Calculated properties

DFT (r2SCAN) gives LaBe2C2 [P4/mbm, tetragonal] a density of 4.57 g/cm³, an energy above competing phases of 203 meV/atom and a states at Fermi level of 0.55 per eV per atom.
r²SCAN+U+rVV10 predicts that O'3-NaNiO2 [C2/m] has a density of 4.86 g/cm³ and an energy above competing phases of -37 meV/atom. Experiment gives it a density of 4.72 g/cm³ (monoclinic low-temperature form).
r²SCAN+rVV10 predicts that Hg2TeI2 [P41212] has a density of 6.94 g/cm³, an energy above competing phases of 164 meV/atom, a cohesive energy of 1.52 eV/atom and a states at Fermi level of 0.06 per eV per atom.
DFT (PBE) predicts that SrIr2P2 [P3_121, trigonal] has a density of 9.38 g/cm³, an energy above competing phases of -91 meV/atom and a cohesive energy of 5.56 eV/atom.
rev-vdW-DF2 gives SmSI [R-3m, rhombohedral] a density of 5.26 g/cm³ and an energy above competing phases of 6 meV/atom. Experiment gives SmSI (R-3m) a density of 5.25 g/cm³ (rhombohedral, direct density measurement).
DFT (r2SCAN) gives VCrBeB2 [P42/mnm] a density of 5.10 g/cm³, an energy above competing phases of 124 meV/atom, a cohesive energy of 5.34 eV/atom and a states at Fermi level of 0.40 per eV per atom.
DFT (PBE) gives CsCN [R3m] a density of 3.27 g/cm³, an energy above competing phases of 117 meV/atom and a cohesive energy of 4.87 eV/atom. As measured, CsCN (cubic, Pm-3m) has a density of 3.34 g/cm³ (298 K).
DFT (r2SCAN) gives Ti2NiP2 [Pmn2_1, orthorhombic] a density of 5.11 g/cm³, a cohesive energy of 5.33 eV/atom and a states at Fermi level of 0.393 per eV per atom.
DFT (r2SCAN) gives La4Pt11Au3 [R-3m, rhombohedral] a density of 15.49 g/cm³, an energy above competing phases of 22 meV/atom, a cohesive energy of 5.81 eV/atom and a states at Fermi level of 0.63 per eV per atom.
DFT (PBE) gives neptunium bismuthide [P4/mmm, tetragonal] a density of 13.09 g/cm³, a cohesive energy of 3.77 eV/atom and a states at Fermi level of 4.05 per eV per atom.
r²SCAN+rVV10 predicts that Na4CrSe2Br3 [R-3m, rhombohedral] has a density of 3.92 g/cm³, an energy above competing phases of 31 meV/atom and a cohesive energy of 3.30 eV/atom.
DFT (PBE) gives Mn5PtSn2 [P4/mmm, tetragonal] a density of 9.74 g/cm³, an energy above competing phases of 179 meV/atom, a cohesive energy of 3.92 eV/atom and a states at Fermi level of 0.53 per eV per atom.
DFT (r2SCAN) gives oxyvanite (trivanadium pentoxide) a density of 4.78 g/cm³, an energy above competing phases of -6 meV/atom, a cohesive energy of 6.20 eV/atom and a states at Fermi level of 0.44 per eV per atom. Experimentally, V3O5 (P2/c) has a density of 4.73 g/cm³.
DFT (r2SCAN) gives Ca2Tb3GaSi2 [Cmcm, orthorhombic] a density of 5.41 g/cm³ and a states at Fermi level of 0.204 per eV per atom.
r²SCAN+rVV10 predicts that CuMoCl4 [P-1, triclinic] has a density of 3.90 g/cm³, an energy above competing phases of 57 meV/atom and a cohesive energy of 3.56 eV/atom.
DFT (r2SCAN) gives LiMgAlF6 [R3, rhombohedral] a density of 3.05 g/cm³, an energy above competing phases of 25 meV/atom and a cohesive energy of 5.05 eV/atom.
DFT (PBEsol) predicts that LiAc2TaO6 [P2_1/c, monoclinic] has a density of 9.27 g/cm³.
r²SCAN+rVV10 predicts that Co3VSe4 [R3m, rhombohedral] has a density of 5.58 g/cm³, an energy above competing phases of 54 meV/atom and a cohesive energy of 4.29 eV/atom.
r²SCAN+rVV10 gives KW3Se3 [P6_3/m, hexagonal] a density of 8.61 g/cm³, an energy above competing phases of 2 meV/atom and a cohesive energy of 5.49 eV/atom.
DFT (r2SCAN) predicts that Ni4Be3B [Im-3m, cubic] has a density of 6.75 g/cm³, an energy above competing phases of 55 meV/atom, a cohesive energy of 4.88 eV/atom and a states at Fermi level of 0.41 per eV per atom.
r²SCAN+U predicts that CoMnFeRuO6 [R3, rhombohedral] has a density of 5.81 g/cm³.
DFT (PBE) predicts that AlTiO3 [R32, rhombohedral] has a density of 4.21 g/cm³, an energy above competing phases of 94 meV/atom, a cohesive energy of 6.45 eV/atom and a states at Fermi level of 0.24 per eV per atom.
r²SCAN+rVV10 predicts that orthorhombic perovskite NaVF3 has a density of 3.65 g/cm³, an energy above competing phases of -9 meV/atom and a cohesive energy of 4.80 eV/atom.
DFT (PBE) predicts that Ca2CoWO6 [P21/c] has a density of 5.88 g/cm³, an energy above competing phases of 66 meV/atom and a cohesive energy of 5.91 eV/atom.
r²SCAN+rVV10 predicts that NaAgS [F-43m] has a density of 4.47 g/cm³, an energy above competing phases of 61 meV/atom and a cohesive energy of 3.13 eV/atom.
DFT (r2SCAN) predicts that CaO3(BrO3) [P21/m] has a density of 2.66 g/cm³, an energy above competing phases of 178 meV/atom and a cohesive energy of 3.24 eV/atom.
DFT (r2SCAN) gives U4BN4 [Cmcm] a density of 13.59 g/cm³, an energy above competing phases of 20 meV/atom, a cohesive energy of 6.64 eV/atom and a states at Fermi level of 0.53 per eV per atom.
r²SCAN+U gives Mn3FeO4F4 [C2, monoclinic] a density of 4.62 g/cm³ and an energy above competing phases of 21 meV/atom.
DFT (r2SCAN) predicts that ν-dysprosium borate [P-1, triclinic] has a density of 6.67 g/cm³ and an energy above competing phases of 23 meV/atom. In experiments on it, the density is 7.113 g/cm³ (χ-DyBO3 (triclinic), polymorph made under high pressure).
DFT (r2SCAN) gives RbKPd2F6 [P4/mmm] a density of 4.78 g/cm³, an energy above competing phases of -2 meV/atom and a cohesive energy of 3.64 eV/atom.
DFT (r2SCAN) gives KTbO2 [R-3m] a density of 5.89 g/cm³ and an energy above competing phases of -153 meV/atom. In the lab, it shows a density of 5.84 g/cm³ (α-NaFeO2 type, X-ray density).
DFT (r2SCAN) predicts that La2CrN3 [Immm, orthorhombic] has a density of 6.73 g/cm³, an energy above competing phases of 40 meV/atom, a cohesive energy of 5.55 eV/atom and a states at Fermi level of 0.22 per eV per atom.